Calculated properties

Crystal; Space group; System; Functional; Remark; Result
ordered Sn₀.₁₂₅Si₀.₃₇₅Ge₀.₅; P-43m, #215; +2% (001) biaxial strain; DFT (PBEsol); -; lowest optical phonon frequency at Γ (imaginary shown as negative) 71.37 1/cm
2H-Ge; -; +3.6% biaxial strain in (0001), no Poisson relaxation; LAK; -; lowest optical phonon frequency at Γ (imaginary shown as negative) 62.84 1/cm
Al5InN6; P31m; -1.5% biaxial strain in the (0001) plane; PET-OMAD-S (machine-learned potential); -; lowest optical phonon frequency at Γ (imaginary shown as negative) 159.3 1/cm
KCuH3; I4/mcm; +3% biaxial strain in the (001) plane; DFT (PBE); doubtful; lowest optical phonon frequency at Γ (imaginary shown as negative) -77.70 1/cm
InGaPAs; Pmm2; -; DFT (PBE); -; lowest optical phonon frequency at Γ (imaginary shown as negative) 66.43 1/cm
Zn₇S₂Se₅; R3m, #160; -; Stillinger-Weber (force field); -; lowest optical phonon frequency at Γ (imaginary shown as negative) 33.04 1/cm
BiP; R3m, #160; -; PET-OMAD-S (machine-learned potential); -; lowest optical phonon frequency at Γ (imaginary shown as negative) 150.7 1/cm
Ti₂BiNaO₆; P4/mmm, #123; -; SevenNet-l3i5 (machine-learned potential); -; lowest optical phonon frequency at Γ (imaginary shown as negative) -179.3 1/cm
Zr₂NbSiO₈; I-4, #82; -; SevenNet-0 (machine-learned potential); -; lowest optical phonon frequency at Γ (imaginary shown as negative) 56.80 1/cm
tetragonal TiBaO₃; -; under uniaxial strain of +2.4% in the [001] direction; rigid-ion Morse (force field); doubtful; lowest optical phonon frequency at Γ (imaginary shown as negative) 188.6 1/cm
PbMgS₂; Pmmn, #59; under uniaxial strain of -2% in the [100] direction; DFT (PBEsol); -; "lowest optical phonon frequency at Γ (imaginary shown as negative) -81.84 1/cm; mean high-frequency relative permittivity 9.642; long-wavelength index of refraction (isotropic average) 3.105"
MoSe₂; -; isolated sheet, in-plane strain: +1%, biaxial; MACE-MPA-0+D3(BJ) (machine-learned potential); -; lowest optical phonon frequency at Γ (imaginary shown as negative) 151.4 1/cm
In₂Eu₃O₅F₂; I4/mmm, #139; -; SevenNet-l3i5 (machine-learned potential); -; lowest optical phonon frequency at Γ (imaginary shown as negative) -109.2 1/cm
MoTe₂; -; isolated sheet, in-plane strain: +2%, biaxial; PET-OMat-S (machine-learned potential); -; lowest optical phonon frequency at Γ (imaginary shown as negative) 113.2 1/cm
Pd₂Co₂Fe; I4/mmm, #139; -; MACE-MPA-0 (machine-learned potential); -; lowest optical phonon frequency at Γ (imaginary shown as negative) 89.94 1/cm
ordered CdSe₀.₅S₀.₅; Pmn2₁, #31; +1.5% biaxial strain in (001), no Poisson relaxation; DFT (PBE); -; lowest optical phonon frequency at Γ (imaginary shown as negative) 39.30 1/cm
ordered Cd₀.₅Zn₀.₅O; P3m1, #156; -1.5% (0001) biaxial strain; DFT (PBEsol); -; lowest optical phonon frequency at Γ (imaginary shown as negative) 60.80 1/cm
ZnCdSSe; P3m1, #156; -; r2SCAN meta-GGA; -; lowest optical phonon frequency at Γ (imaginary shown as negative) 28.33 1/cm
Al₂ZnSe₄; I-4, #82; under uniaxial strain of -2% in the [001] direction; DFT (PBE); -; lowest optical phonon frequency at Γ (imaginary shown as negative) 80.54 1/cm
ReW₃; Immm, #71; under uniaxial strain of +1.5% in the [001] direction; DFT (PBEsol); -; lowest optical phonon frequency at Γ (imaginary shown as negative) 103.0 1/cm
NiAs-type PtSb; P6₃/mmc, #194; -; PET-OMAD-S (machine-learned potential); -; lowest optical phonon frequency at Γ (imaginary shown as negative) 51.45 1/cm
CdRbF₃; Pm-3m, #221; -; DFT (PBE); -; "lowest optical phonon frequency at Γ (imaginary shown as negative) 56.44 1/cm; mean high-frequency relative permittivity 2.388; long-wavelength index of refraction (isotropic average) 1.545; n_e − n_o 0.000"
Bi₂Se₃; -; isolated sheet, in-plane strain: +2%, biaxial; DFT (PBE); -; lowest optical phonon frequency at Γ (imaginary shown as negative) 36.17 1/cm
cubic CdTe; -; -1% (110) biaxial strain; DFT (PBE); -; lowest optical phonon frequency at Γ (imaginary shown as negative) 137.6 1/cm